First-principles data

Tl2PdCr2S6 (C2/m, monoclinic) by DFT (r2SCAN) -> calculated E_g 0.54 eV
Mg5Pd10Si16 (F-43m, cubic) by DFT (r2SCAN) -> calculated E_g 0.00 eV
DyNiGa (Pnma, orthorhombic) by DFT (r2SCAN) (remark: 4f levels left out) -> calculated E_g 0.00 eV
CuPF6 (Fm-3m, cubic) by hybrid DFT (HSE06) -> calculated E_g 3.48 eV
Rb3HIBr (C2/m, monoclinic) by hybrid DFT (HSE06) -> calculated E_g 3.51 eV
Ge4Te3Se (R3m) by hybrid DFT (HSE06) -> calculated E_g 0.48 eV
Dy3GaO6 (Cmc21) by hybrid DFT (HSE06) (remark: 4f levels left out) -> calculated E_g 5.33 eV
Li2NpTiS4 (P2/m, monoclinic) by hybrid DFT (HSE06) -> calculated E_g 0.16 eV
TlCuHfSeS2 (Cmcm, orthorhombic) by DFT (r2SCAN) -> calculated E_g 0.81 eV
La2Ru5Si4 (Fmmm, orthorhombic) by DFT (r2SCAN) -> calculated E_g 0.00 eV
apatite-type Sr5H(PO4)3 by DFT (r2SCAN) -> calculated E_g 4.92 eV
Fe6NiP4 (P-6m2, hexagonal) by hybrid DFT (HSE06) -> calculated E_g 0.00 eV
Pt2NbAl (P4/mmm, tetragonal) by DFT (r2SCAN) -> calculated E_g 0.00 eV
K2Cu2PuTe4 (C2/m, monoclinic) by r2SCAN+rVV10 -> calculated E_g 0.00 eV
C6H14ClEuN10O7 (P-1, triclinic) by hybrid DFT (HSE06) -> calculated E_g 2.19 eV
La4N2S3 (C2/m, monoclinic) by hybrid DFT (HSE06) -> calculated E_g 2.17 eV
KH2PO2 (C2/c, monoclinic) by hybrid DFT (HSE06) -> calculated E_g 6.73 eV
RbHSeO4 (P212121) by hybrid DFT (HSE06) -> calculated E_g 6.01 eV
TlPdAuCl6 (Cm, monoclinic) by r2SCAN+rVV10 -> calculated E_g 0.55 eV
Sc2Zn3Si (Fmmm, orthorhombic) by DFT (r2SCAN) -> calculated E_g 0.00 eV
K3Rh3NpS8 (R-3m, rhombohedral) by DFT (r2SCAN) -> calculated E_g 0.82 eV
TiS2 (P6_3/mmc, hexagonal) by hybrid DFT (HSE06) -> calculated E_g 0.59 eV [experimental value: TiS2 (P-3m1): band gap 0.2 eV (approximate, degenerate semiconductor)]
SrVO3 (Cmcm, orthorhombic) by r2SCAN+U -> calculated E_g 2.11 eV
C18H32Cl2N12O4Zn (P-1) by hybrid DFT (HSE06) -> calculated E_g 5.52 eV